Computed values

Formula & System & Method & Remark & Formation energy at the electrode's Fermi level (against F2 molecules and O2 molecules) [eV] \\
\hline
F on O's site in a stack of monoclinic HfO2(010) between TiN(001) electrodes with 7.5 more O per nm² & 4.5 Å from the electrode's outer plane at interface 1, in the monoclinic HfO2, at a site bonded to 3 Hf, 9.4×10¹³ per cm² & LAK & one site in one model; includes a wider rearrangement of the stack; not checked against measurements & -0.52 \\